formula, space group, case, theory, remark, work function [eV]
GdTe3 (gadolinium tritelluride), Cmcm, "sheet, number of layers: 1", rVV10+SOC, -, 5.04
Ti4WGe3, I4/mcm, "(101) surface, 6.8 Å film", r2SCAN+SOC, -, 3.88
HfTaSi, -, "(001) film, about 7 Å thick (on the ordered crystal's own axes), with Nb for the outermost Hf", HSE06, -, 3.77
Ti4C2PSe(11-20) surface, P-6m2, 8.0 Å slab, r2SCAN, -, 4.21
TiIrAl2, I-4m2, "(100) surface, 11.7 Å film", HSE06, -, 4.37
Ti3MoN2, C2/m, "(110) surface, 11.3 Å film", HSE06, -, 3.25
Sc2RuCo(110) surface, Fm-3m, 4.4 Å slab, PBEsol+SOC, -, 3.60
Sc6SeS5, C2/m, "(010) surface, 16.5 Å film", r2SCAN+SOC, -, 2.78
ZrTe3 (zirconium tritelluride), -, "neutral Zr monovacancy in a sheet, 32-site supercell", LDA, -, 5.19
V7Sn(100) surface, I4/mmm, 10.6 Å slab, r2SCAN+SOC, -, 4.57
CoNiGe, -, "(10-10) film, about 11 Å thick (on the ordered crystal's own axes)", LDA, -, 5.18
ScTa2Ga4, I4/mmm, "(101) surface, 8.4 Å film", r2SCAN, -, 4.65
BaRhIn2, -, "(001) film, thickness of about 8 Å, with substitution of the outermost In by Al", HSE06, -, 3.65
Ru5Co(10-10) surface, R32, 5.3 Å slab, r2SCAN, doubtful, 4.46
Y2Au2Pb, -, "(100) film, with a thickness of about 8 Å", GAM, -, 3.46
Hf3Pd2NiGaAl2(010) surface, Amm2, 18.2 Å slab, HISS, -, 4.19
W6Mo(001) surface, I4/mmm, 11.0 Å slab, r2SCAN+SOC, -, 4.11
Y4PdZn2Al(10-10) surface, R-3m, 5.7 Å slab, r2SCAN, -, 3.21
IrSn2, Fm-3m, "(311) surface, 7.7 Å film", r2SCAN+SOC, -, 4.65
HfRhPdSn(110) surface, F-43m, 9.2 Å slab, HSE03, -, 4.17
Ti2Pt2In, -, "(100) film, about 7 Å thick, orientation given in the ordered crystal's axes, with copper in place of the outermost platinum", HSE06, doubtful, 3.96
V2TiMoO8(010) surface, Cmm2, 9.9 Å slab, PBEsol, -, 4.97
Ta5W4Cu(110) surface, P4/mmm, 9.1 Å slab, PBEsol, -, 4.84
FePd2Ni6(010) surface, C2/m, 7.1 Å slab, r2SCAN, -, 4.76
Nb5Cr4Fe(110) surface, P4/mmm, 4.3 Å slab, r2SCAN+rVV10, -, 4.47
SrScSn(100) surface, P4/nmm, 4.8 Å slab, HSE06, -, 2.72
BaAgGaGe2(100) surface, I-4m2, 4.6 Å slab, LDA, -, 3.37
V2MoPd, -, "(110) film, thickness of about 11 Å, with substitution of the outermost Pd by Pt", HSE06, -, 4.52
HfAlC2, P4/mmm, "(110) surface, 13.5 Å film", r2SCAN+SOC, -, 4.32
Nb6CN2(10-10) surface, P-31m, 18.4 Å slab, PBEsol, -, 3.65
cubic barium silicide(001) surface, -, 8.3 Å slab, TASK, -, 2.82
CaZr4Zn5(110) surface, P4/mmm, 7.1 Å slab, HSE06, -, 3.90